According to r²SCAN, interfacial Ge occupying Ga or In lattice sites in the In<sub>0.5</sub>Ga<sub>0.5</sub>P/GaAs(001) heterostructure (1.56×10¹⁴ per cm²) has an energy relative to the main interface site (in place of Ga, in the interior of GaAs) of 0.05 eV, an energy relative to the main interface site (in place of Ga, in the eighth atomic layer of GaAs) of 0.05 eV, an energy relative to the main interface site (in place of Ga, in the fourth atomic layer of GaAs) of 0.02 eV, an energy relative to the main interface site (in place of Ga, in the second atomic layer of GaAs) of 0.00 eV, an energy relative to the main interface site (in place of Ga, in the first atomic layer of In0.5Ga0.5P) of 0.09 eV and an energy relative to the main interface site (in place of Ga, in the interior of In0.5Ga0.5P) of 0.13 eV.
At the HSE06 level, F as an interstitial at the interface of TiSi(001) on Si(111) (1.95×10¹⁴ per cm²) (remark: another sort of site lies lower; the contact is strongly strained; an idealized interface; the same calculation in r2SCAN failed its lab check) shows an energy relative to the main interface site (as an interstitial, in the interior of Si) of 0.77 eV, an energy relative to the main interface site (as an interstitial, in the interface) of 0.00 eV, an energy relative to the main interface site (in place of Si, in the first atomic layer of TiSi) of -0.03 eV and an energy relative to the main interface site (as an interstitial, in the interior of TiSi) of 1.15 eV.